* amorphous B2Ba2O5 on GaN: DFT-r2SCAN (remark: a learned potential made the glass) volumetric mass density of the gate dielectric 4.047 g/cc, ε∞ of the gate dielectric 2.710
* P63/mmc Ti2AlN(0001) on I-4 Ti3Ge(110): r²SCAN+rVV10 work of separation 4.13 J m⁻², minimum distance across the interface d_min 2.56 angstrom, work function difference (film minus the substrate) 1.15 eV
* Pnma BiCuS2(001) on F-43m AlSb(100): r²SCAN+rVV10 with HSE06 band edges valence-band edge of the film above that of the substrate -0.79 eV, conduction-band edge of the film above that of the substrate -1.14 eV
* K(110)/SiC(110) (zinc blende type): r²SCAN+rVV10 with HSE06 band edges electron Schottky barrier 0.12 eV
* CoSi2(110)/single-layer GaSe junction: r²SCAN+rVV10 with HSE06 band edges (remark: this method failed a lab check: a barrier's change between two contacts, against spectra) electron Schottky barrier 0.992 eV, hole Schottky barrier 1.996 eV
* CoAl(110)/β-NaFeO2-type LiGaO2(100): r²SCAN+rVV10 vertical distance across the interface 1.75 angstrom
* FeB4 on AlGaN2(000-1): DFT-r2SCAN interface energy E_int 1.68 J m⁻²
* crystalline HfC on top of a-ZrO2: DFT-r2SCAN (remark: a learned potential made the glass) work function of the separated electrode 3.835 eV, unrelaxed Wad 2.382 J m⁻²
* crystalline NbTiN2 on top of a-ZrO2, with 2 O/nm² at the interface: DFT-r2SCAN (remark: a learned potential made the glass) work function of the separated electrode 4.638 eV, unrelaxed Wad 3.526 J m⁻²
* hexagonal Si3N4(10-10) with a CoF2(100) overlayer: r²SCAN+rVV10 work of separation 2.29 J m⁻², minimum distance across the interface d_min 1.57 angstrom, potential step due to the interface dipole 0.81 eV
* PtAl2 on AlSb(001): DFT-r2SCAN interface energy E_int 0.91 J m⁻²
* SiGe channel with an a-Y0.8Al0.2O1.5 dielectric: DFT-r2SCAN (remark: a learned potential made the glass; this method failed its lab check) volumetric mass density of the gate dielectric 4.629 g/cc, ε∞ of the gate dielectric 3.567
* PbBr2(100) with a PbSe(100) overlayer: r²SCAN+rVV10 work of separation 0.35 J m⁻², minimum distance across the interface d_min 2.80 angstrom, potential step due to the interface dipole -0.97 eV
* Cu2ZnSiTe4(001) with a TbHg(100) overlayer: r²SCAN+rVV10 minimum distance across the interface d_min 2.72 angstrom, potential step due to the interface dipole -1.00 eV
* Pd2B(010) with a V2C(111) overlayer: r²SCAN+rVV10 work of separation 3.86 J m⁻², minimum distance across the interface d_min 1.67 angstrom, work function difference (film minus the substrate) -0.75 eV
* largely disordered Hf3Rh on top of a-ZrO2, with 7 O/nm² at the interface: DFT-r2SCAN (remark: a learned potential made the glass; this method failed its lab check) effective work function 3.456 eV
* Ni(111)/rutile-type OsO2(110): r²SCAN+rVV10 work of separation 2.41 J m⁻², work of adhesion (limited to the metal's work of cohesion) 2.41 J m⁻², contact angle 91 °, vertical distance across the interface 1.39 angstrom
* TiAl2/ZnO(10-10) interface: r²SCAN with HSE06 band edges (remark: this method failed its lab check) electron Schottky barrier -0.38 eV, hole Schottky barrier 2.88 eV
* Zr(0001) on NaCl(001) (rock salt structure): r²SCAN+rVV10 with HSE06 band edges electron Schottky barrier 1.75 eV
* TiGe2(010)/SrS(100) Schottky contact: r²SCAN+rVV10 with HSE06 band edges (remark: this method failed a lab check: a barrier's change between two metals on one substrate) electron Schottky barrier 0.89 eV, hole Schottky barrier 2.53 eV
* V3Sb(100) with a cubic TaN(100) overlayer: r²SCAN+rVV10 work of separation 2.99 J m⁻², minimum distance across the interface d_min 1.95 angstrom, work function difference (film minus the substrate) -0.35 eV
* Bi(0001) on TaC(001) (rock salt structure): r²SCAN+rVV10 work of separation 0.71 J m⁻², work of adhesion (limited to the metal's work of cohesion) 0.62 J m⁻², contact angle 0 °, vertical distance across the interface 2.91 angstrom
* 1T-TaS2/single-layer TiS3 junction: r²SCAN+rVV10 with HSE06 band edges (remark: this method failed a lab check: a barrier's change between two contacts, against spectra) electron Schottky barrier 0.59 eV, hole Schottky barrier 0.526 eV
* GaP0.375As0.625/Ga0.625In0.375P, coherently strained to (001)-oriented GaAs: HSE06 + spin-orbit coupling conduction-band edge of the second layer above that of the first layer 0.029 eV, valence-band edge of the first layer above that of the second layer 0.316 eV, calculated band gap of the first layer 1.605 eV, calculated band gap of the second layer 1.951 eV